- Br<sub>4</sub>Cl<sub>2</sub>CsHfLi (C2): SG4 (remark: doubtful: it includes the strain energy of another functional's geometry) formation energy -1.71 eV/atom